r²SCAN+rVV10 run on P2O3 (P21/c) finished: E_form = -1.65 eV per atom; vs experiment: P4O6 (P21/m): formation enthalpy -1640.1 kJ/mol, or -1.6998 eV/atom (derived using P4O10 formation enthalpy of -2983.1 kJ/mol)
HSE06 run on marcasite LiO2 (Pnnm) finished: HSE06 maximum zone-center phonon frequency without the non-analytical term correction = 1315 cm^-1, IR intensity of the strongest mode (HSE06) = 236 km/mol per formula unit, ΣI_IR/V (all modes, HSE06) = 24.10 km/mol per Å³, HSE06-calculated ratio of the strongest infrared line's strength to the summed strength of all lines = 35 %
r²SCAN+rVV10 run on MgAl3NOF12 (R3m) finished: E_form = -3.32 eV per atom
r²SCAN+rVV10 run on LiGaAs4 (F222) finished: computed energy band gap = 1.49 eV
r2SCAN run on ScZr2N3 (P63mc) finished: cell volume per atom = 11.8 Å³ per atom
r²SCAN+U run on CuNi3O4 (I4/mmm) finished: computed energy band gap = 0.00 eV
PBEsol run on NaPtIr2O6 (Cmmm) finished: bulk modulus B_0 = 203 GPa
r2SCAN run on ScAlTiO5 (Amm2) finished: high-frequency dielectric constant ε_∞ = 4.17, frequency of the lowest-lying optic mode at the zone centre = 139 cm^-1, maximum zone-center phonon frequency with LO-TO splitting = 907 cm^-1, lowest polar phonon frequency = 148 cm^-1, birefringence in the static limit = 1.04
r2SCAN run on CsCo2P2(001) slab (I4/mmm) finished: γ_surf = 0.33 J m-2
Boltzmann equation in r²SCAN+rVV10 run on TeSe2 (C2) finished: Wigner coherence term as a fraction of the total lattice thermal conductivity at 300 K (r2SCAN, Boltzmann transport) = 1.90 %, max-to-min anisotropy ratio of the phonon thermal conductivity at 300 K from r²SCAN BTE calculations = 3.32, worst-direction phonon thermal conductivity k_ph at 300 K (Boltzmann transport, r2SCAN) = 1.10 W m⁻¹ K⁻¹, average phonon broadening relative to mode frequency at 300 K from the BTE with the r2SCAN functional = 2.09 %, average lattice thermal conductivity at 300 K from the Boltzmann transport equation with r2SCAN = 2.11 W m⁻¹ K⁻¹, direction-averaged lattice thermal conductivity κ_L for 50 nm grains at 300 K from dispersion-corrected r2SCAN = 1.4 W m⁻¹ K⁻¹
r2SCAN run on HfGe (Cmcm) finished: density ρ = 11.51 g/cm^3, energy above the convex hull of competing phases = 23 meV atom⁻¹, crystal binding energy relative to isolated atoms = 5.79 eV per atom, electronic DOS g(E_F) = 0.30 per eV per atom
AMSET without the carriers' screening of phonons (r²SCAN's bands fitted to HSE06's, with spin-orbit coupling) run on HgZnSnTe4 (P-421m), temperature: 600, bands: hse06, carriers: electrons, doping: 19 finished: Seebeck coefficient calculated with AMSET at 600 K and an electron concentration of 10¹⁹ cm⁻³ = -381 μV/K, n-type PF_max at 600 K calculated with AMSET = 16.4 μW/(cm K²), AMSET power factor at 600 K and optimal electron doping along the most favourable axis = 23.7 μW/(cm K²), thermoelectric power factor (PF) anisotropy ratio, best/worst axis, with electron doping optimised for the best axis (AMSET, T = 600 K) = 9.8, maximum figure of merit zT under electron doping at 600 K using an assumed lattice thermal conductivity = 0.68
HSE06 run on HfSnO4 (Cmmm), temperature: 300 finished: HSE06 BTE lattice thermal conductivity κ_L in the best-conducting direction at 300 K = 47.93 W m⁻¹ K⁻¹, isotropic average of κ_l at 300 K in the absence of isotopic disorder (HSE06 Boltzmann transport calculation) = 34.36 W m⁻¹ K⁻¹, HSE06-BTE ratio of four-phonon to total scattering for heat-conducting modes at T = 300 K = 3.4 %, HSE06 BTE mean free path Λ_50 at 50% thermal conductivity accumulation at 300 K = 78.5 nm, κ_lat (a axis, 300 K, HSE06 BTE) = 25.48 W m⁻¹ K⁻¹, lattice thermal conductivity along the b axis at 300 K from the Boltzmann transport equation with HSE06 = 27.75 W m⁻¹ K⁻¹
ensemble Monte Carlo (on r²SCAN's valleys corrected by HSE06) run on Ga2Se5 (I4/m), bands: hse06, direction: fastest, kelvin: 300, field: 100, length: 50 (remark: with couplings borrowed from higher states) finished: Monte Carlo electron mobility along the field = 140 cm²/Vs
r²SCAN+rVV10 run on Pb2SiS4 (P21/c) finished: net spin moment = 0.00 μ_B/atom
r2SCAN run on LaRu2Sn2 (P4/nmm), (104) surface finished: γ_surf = 1.23 J m-2
HSE06 run on SrZnSbI (P-3m1) finished: computed energy band gap = 0.55 eV
r2SCAN run on Al (P63/mmc) finished: hyperbolic bandwidth = 0.00 eV, CIELAB chroma C*_ab = 1, perceptual lightness L* = 96, redness (a*) = 0.00, b* value = 1, minimum plasma energy over polarizations = 10.26 eV
HSE06 run on KBC5 (Amm2) finished: E_form = -0.15 eV per atom
r²SCAN, averaged at 300 K, over all directions run on Ba2PbTiO6 (Amm2) finished: average hole effective mass = 0.92 m0
HSE06, on the structure from HSEsol run on Hf3Ti7O20 (P2/c) finished: ε_∞ (HSE06) = 5.32
r²SCAN+rVV10 run on BaPrCuS3(131) slab (Cmcm) finished: γ_surf = 0.79 J m-2
r2SCAN run on Y2Ir3Cu (P63/mmc) finished: density ρ = 12.97 g/cm^3, energy above the convex hull of competing phases = 62 meV atom⁻¹, crystal binding energy relative to isolated atoms = 6.26 eV per atom, electronic DOS g(E_F) = 0.82 per eV per atom
r²SCAN+U run on Ca2FeOsO6 (Cm) finished: maximum local moment m_max = 3.86 Bohr magnetons, magnetisation μ_0M = 0.00 T, energy gain of the FM state over the most stable alternative spin configuration = -223.9 meV per magnetic atom
r2SCAN run on Ga2BiSb2 (P3m1) (remark: with spin-orbit coupling) finished: energy above the convex hull of competing phases = 31 meV atom⁻¹
r2SCAN run on Mg4HfS6 (C2/m) finished: E_form = -1.69 eV per atom
PBEsol against the same mixture relaxed again run on Dy6MgSc2HfS14 (P2/m), compare: mixture finished: formation energy with respect to competing phases (PBEsol) = 27 meV atom⁻¹
r2SCAN run on HfTi2Nb4Mo(11-2) slab (C2/m) finished: γ_surf = 2.30 J m-2
r2SCAN run on V2Os7C (P63/mmc) finished: shear modulus G = 227 GPa, Young's modulus E = 568 GPa
HSE06 run on Cs2Te3 (Immm) finished: cell volume per atom = 44.3 Å³ per atom
r²SCAN+rVV10 run on KBa3Hf2Nb2O12 (P-4m2) finished: net spin moment = 0.00 μ_B/atom
r2SCAN run on CrN (P-6m2) finished: density ρ = 6.46 g/cm^3, energy above the convex hull of competing phases = 333 meV atom⁻¹, crystal binding energy relative to isolated atoms = 4.67 eV per atom, electronic DOS g(E_F) = 0.37 per eV per atom; vs experiment: CrN (NaCl type, Fm-3m): cohesive energy 5.14 eV per atom; CrN (cubic, Fm-3m): density 6.14 g/cm³ (theoretical density)